Computed values

According to PBE0-D3(BJ)//ωB97X-D3(BJ), the gas-phase dissociative electron attachment e⁻ + Pt(MeCp)Me2 → Pt(MeCp)Me + CH3⁻ (remark: not checked against measurements; a ground state's spin is unsure) has a minimum energy thermochemically required for the reaction at 0 K of 2.62 eV.
According to CCSD(T)//ωB97X-D3(BJ), the capture of a free electron by vapor-phase ZrCl₂(OH)₂ with dissociation to ZrCl₂(OH)⁻ + OH (remark: not checked against measurements) has a minimum energy thermochemically required for the reaction at 0 K of 4.35 eV.